Calculated properties

r²SCAN gives Mg substituting for Bi in Ba2BiTaO6 in C2/m (1 in 4) a cell length a of 10.35 Å, a b of 5.989 Å, a lattice constant c of 6.022 Å, an average distance from the impurity site to the 6 nearest atoms of 2.212 Å and an atomic volume change ΔΩ/Ω_0 of -3.691 %.
GGA-PBEsol gives AuSn3Sb2 in I4/mmm, no. 139 a D(E) averaged from about 0.4 eV below to about 0.4 eV above E_F of 0.459 states/eV per atom.
revTPSS predicts that Ca4SiGeO8 in Cmmm, no. 65 (remark: doubtful: it includes the strain energy of another functional's geometry) has an enthalpy of mixing ΔH_mix from the I4/mmm end members Ca2SiO4 and Ca2GeO4 of 0.629 meV/atom.
r²SCAN predicts that the Rh4Co5(110) surface in I4/mmm, no. 139 (10.8 Å thick film) has a net magnetization of 1.56 Bohr magnetons per atom.